Simulation summary

AuSb (space group Fm-3m) by HSE06 -> density of states within about 0.2 eV of the Fermi energy 0.417 states/eV per atom, ⟨v$_F$⟩ 14.40 10⁵ m/s